Calculated properties

NiAl (space group Pm-3m), Ti on Ni's site | RPBE (remark: it's magnetic in only some functionals) | local magnetic moment of the Ti defect atom along the cell's: 0.00 μB